[PBEsol] cubic CaRuO3 (Pm-3m, No. 221), cell parameters taken from SrRuO3 (remark: doubtful): net spin moment = 0.36 Bohr magnetons per atom